{"compound": "Cu₃AsTe₄", "space_group": "I-42m", "method": "Meep, on r²SCAN", "wire-grid extinction ratio at 193 nm [dB]": 19.5, "wire-grid transmittance at 193 nm [%]": 29}
{"compound": "hexagonal Bi₂Ge₂Te₅", "method": "Meep, on r²SCAN+D4 with the gap of HSE06", "wire-grid extinction ratio at 193 nm [dB]": 6.5, "wire-grid transmittance at 193 nm [%]": 20}
{"compound": "ScSbS₃", "space_group": "P2₁/m", "method": "Meep, on r²SCAN+rVV10 with the gap of HSE06", "wire-grid extinction ratio at 193 nm [dB]": 21.8, "wire-grid transmittance at 193 nm [%]": 34}
{"compound": "Ba2Au3", "space_group": "Cmcm", "method": "Meep, on r²SCAN", "wire-grid extinction ratio at 193 nm [dB]": 8.7, "wire-grid transmittance at 193 nm [%]": 21}
{"compound": "cubic BAs", "space_group": "F-43m", "method": "Meep, on r²SCAN+U+rVV10 with the gap of HSE06", "wire-grid extinction ratio at 193 nm [dB]": 31.9, "wire-grid transmittance at 193 nm [%]": 41}
{"compound": "Sc6SbO12", "space_group": "R-3", "method": "Meep, on r²SCAN", "wire-grid extinction ratio at 193 nm [dB]": 30.5, "wire-grid transmittance at 193 nm [%]": 18}
{"compound": "BaSc2Si3O10", "space_group": "P21/m", "method": "Meep, on r²SCAN with the gap of HSE06", "wire-grid extinction ratio at 193 nm [dB]": 0.0, "wire-grid transmittance at 193 nm [%]": 96}
{"compound": "Ta6MoFe", "space_group": "I4/mmm", "method": "Meep, on r²SCAN", "wire-grid extinction ratio at 193 nm [dB]": 21.1, "wire-grid transmittance at 193 nm [%]": 39}